Simulation summary

* ZrSnMoSe6 (space group P-31c): SG4 (remark: doubtful: it includes the strain energy of another functional's geometry) mixing enthalpy with respect to P-31c ZrSn2Se6 and P-31c ZrMo2Se6 45.93 meV per atom